LAK on r2SCAN geometries gives an In atom (bonded to 5 O; 3.98 Å from the defect) at an O vacancy (charge 0; the missing O was bonded to 1 In, 1 Ga and 1 Zn; nearest metals Zn at 1.4 Å, Ga at 1.7 Å, In at 1.9 Å, Zn at 2.8 Å and Zn at 3.4 Å) in a-InGaZnO4 (low density, 5.53 g/cc) (remark: such values missed their lab check, which had only other elements; a learned potential made the glass) a ¹¹⁵In NQCC (C_Q) of -251 MHz.